According to r²SCAN, a (1 3 0)-oriented surface of V3SiC in Cmcm has a specific surface energy of 2.00 J/m².
At the r²SCAN level, a (1 1 0)-oriented surface of TlSr2LaO4 in P4/mmm (remark: perhaps lowered by a distortion) shows a specific surface energy of 0.24 J/m².
According to r2SCAN+U, a (10-11)-oriented surface of YNi4In3O14 in R-3m (no spin) (remark: may be polar) has a specific surface energy of 1.54 J/m².
According to r²SCAN, a (1 0 0)-oriented surface of HfNb14O33 in P-4m2 has a specific surface energy of 0.97 J/m².
According to r2SCAN+rVV10, a (0 0 1)-oriented surface of Cs2TlAs3P4 in Cc has a specific surface energy of 0.25 J/m².
At the r2SCAN+rVV10 level, a (2 1 1)-oriented surface of CsLiZn2Te3 in P42/mmc shows a specific surface energy of 0.27 J/m².
According to r²SCAN, a (2 0 -1)-oriented surface of BeAl2Ta2O9 in Cc has a specific surface energy of 1.10 J/m².
At the r²SCAN level, the (203) surface of In2TiO5 in Pnma shows a specific surface energy of 1.18 J/m².
According to r2SCAN+rVV10, the (210) surface of (C2H6)(CH4)(HCl)2(PBrF2) in P-1 (remark: perhaps lowered by a distortion) has a specific surface energy of 0.09 J/m².
According to r2SCAN+U, a (2-1-13)-oriented surface of HgNiO3 in R-3 (no spin) has a specific surface energy of 0.67 J/m².
At the r²SCAN level, the (10-2) surface of Zn3Be2S5 in C2 shows a specific surface energy of 0.59 J/m².
At the r2SCAN+rVV10 level, a (0 0 1)-oriented surface of FeTeSe in Pmn21 (no spin) (remark: may be polar) shows a specific surface energy of 1.12 J/m².
According to r2SCAN+D4, a (2 0 1)-oriented surface of C2H6B2F2 in P-1 has a specific surface energy of 0.11 J/m².
At the r2SCAN+rVV10 level, the (11-20) surface of Sb2TeSe2 in R3m shows a specific surface energy of 0.48 J/m².
At the r²SCAN level, a (1 1 0)-oriented surface of NaCd2InS4 in I-42m shows a specific surface energy of 0.48 J/m².
At the r²SCAN level, a (2 1 0)-oriented surface of half-Heusler MnAuSn shows a specific surface energy of 1.11 J/m².